DFT results

Calculations on LiCuAg6O4 [#5] (+2% biaxial strain in the (010) plane, other dimensions held) with LDA+U (remark: doubtful: the cells may differ in a second way, such as a distortion that only some of them made, so their differences needn't come from the stated change) yield a theoretical Eg^dir of 0.396 eV.

Calculations on α-germanium telluride (-1.6% biaxial strain in the (11-20) plane) with HSE03 yield a theoretical Eg^dir of 0.540 eV.

Calculations on a 2D form of zirconium nitride bromide (-1% biaxial strain in its plane) with DFT (LDA) yield a theoretical Eg^dir of 2.070 eV.

With DFT (r2SCAN), we obtain for a sheet of HfS2 (on the lattice of PtS2) a theoretical Eg^dir of 2.378 eV.

With HSE06@PBE, we obtain for Al2PAs [#160] (+2.25% biaxial strain in the (11-20) plane) a theoretical Eg^dir of 2.692 eV.

With hybrid DFT (HSE06), we obtain for a 2D form of W3S4Se2 (+1.5% biaxial strain in its plane) a theoretical Eg^dir of 2.181 eV.

With PW91, we obtain for Sc3YIn2N6 [#12] a theoretical Eg^dir of 0.692 eV.

With hybrid DFT (HSE06), we obtain for YScIn2N4 [#25] (+1.6% uniaxial strain along [100]) a theoretical Eg^dir of 2.331 eV.

With GW (G₀W₀@PBE), we obtain for 3R-MoS2 [R3m] a theoretical Eg^dir of 2.284 eV.

With DFT (r2SCAN), we obtain for Mg3Zn3S5Se [#156] a theoretical Eg^dir of 2.461 eV.

Calculations on cesium hexafluorostannate [#164] with DFT-PBE yield a theoretical Eg^dir of 5.323 eV.

Calculations on sodium tetrathiostannate [#114] (-1% uniaxial strain along [110]) with HSE06@PBE yield a theoretical Eg^dir of 3.039 eV.